With r2SCAN+rVV10, we obtain for the (10-12) surface of AlB2-type BaGa2 (space group P6/mmm) a surface energy γ of 0.9 J/m2.

Calculations on an orthorhombic ScPdGa(210) slab (space group Pnma) with r2SCAN yield a surface energy γ of 1.4 J/m2.

Calculations on an orthorhombic Ti5ON4(001) slab (space group Immm) with r2SCAN yield a surface energy γ of 1.8 J/m2.

With r2SCAN+rVV10, we obtain for an orthorhombic EuPdHg2(112) slab (space group Cmcm) a surface energy γ of 1.0 J/m2.

Calculations on a monoclinic SrPd3P2(20-1) slab (space group C2/m) with r2SCAN yield a surface energy γ of 0.9 J/m2.

With r2SCAN+U, we obtain for a (11-1) slab of ureyite (NaCrSi2O6) a surface energy γ of 1.3 J/m2.

With r2SCAN, we obtain for a rhombohedral V8Co(5-1-43) slab (space group R-3) a surface energy γ of 2.8 J/m2.

With r2SCAN, we obtain for a tetragonal Fe6CoAl(100) slab (space group P4/mmm) a surface energy γ of 2.4 J/m2.

Calculations on a cubic ScF3(110) slab with r2SCAN+rVV10 yield a surface energy γ of 0.9 J/m2.

Calculations on the (31-5) surface of La5O2NS4 (space group C2/m) with r2SCAN yield a surface energy γ of 0.8 J/m2.

Calculations on the (011) surface of FeGaGe (space group Fddd) with r2SCAN yield a surface energy γ of 0.9 J/m2.

Calculations on the (100) surface of cristobalite-type BPO4 (space group I-4) with r2SCAN yield a surface energy γ of 0.8 J/m2.

Calculations on a monoclinic Sb2TeSe2(201) slab (space group C2/m) with r2SCAN+rVV10 yield a surface energy γ of 0.2 J/m2.

With r2SCAN, we obtain for a tetragonal LaCu2GaGe(111) slab (space group P4/nmm) a surface energy γ of 1.3 J/m2.

Calculations on the (011) surface of Sc3Mn4Ge4 (space group Immm) with r2SCAN yield a surface energy γ of 1.3 J/m2.

Calculations on the (130) surface of Sc4ZnS2 (space group Cmcm) with r2SCAN yield a surface energy γ of 0.9 J/m2.

With r2SCAN, we obtain for a hexagonal RbNi2In9(20-21) slab (space group P6/mmm) (non-spin-polarized) a surface energy γ of 0.5 J/m2.

With r2SCAN+rVV10, we obtain for the (111) surface of CaGeN (space group P4/nmm) a surface energy γ of 0.9 J/m2.

With r2SCAN+U, we obtain for a (001) slab of lanthanum orthoferrite (LaFeO3) a surface energy γ of 1.3 J/m2.

Calculations on a hexagonal Y3CuGeSe7(11-22) slab (space group P63) with r2SCAN yield a surface energy γ of 0.6 J/m2.

With r2SCAN, we obtain for the (0001) surface of NaIrS2 (space group R-3m) (remark: may be polar) a surface energy γ of 1.2 J/m2.

With r2SCAN, we obtain for a hexagonal Ti2MnFe3(10-10) slab (space group P63/mmc) a surface energy γ of 2.5 J/m2.

With r2SCAN, we obtain for an orthorhombic TiWP2(001) slab (space group Imm2) a surface energy γ of 2.2 J/m2.

With r2SCAN, we obtain for a tetragonal Zr2Ir(211) slab (space group I4/mcm) a surface energy γ of 1.9 J/m2.

With r2SCAN, we obtain for an orthorhombic CaB2C6(010) slab (space group Fmm2) (remark: may be polar) a surface energy γ of 1.1 J/m2.

Calculations on an orthorhombic POBr3(100) slab (space group Pnma) with r2SCAN+rVV10 yield a surface energy γ of 0.2 J/m2.

With r2SCAN+rVV10, we obtain for a triclinic PdSe6I2(111) slab (space group P-1) a surface energy γ of 0.2 J/m2.

With r2SCAN, we obtain for a hexagonal Mg14ZnGa(10-11) slab (space group P-6m2) a surface energy γ of 0.7 J/m2.

Calculations on the (01-1) surface of KZn2(HPO4)(PO4) (space group P-1) with r2SCAN (remark: perhaps lowered by a distortion) yield a surface energy γ of 0.5 J/m2.

Calculations on a tetragonal HfFe4As2(110) slab (space group P42/mnm) with r2SCAN yield a surface energy γ of 1.3 J/m2.

With r2SCAN, we obtain for a hexagonal Zr5NiSb3(10-10) slab (space group P63/mcm) (non-spin-polarized) a surface energy γ of 1.2 J/m2.

Calculations on a triclinic Sr3Al3N5(21-2) slab (space group P-1) with r2SCAN yield a surface energy γ of 1.2 J/m2.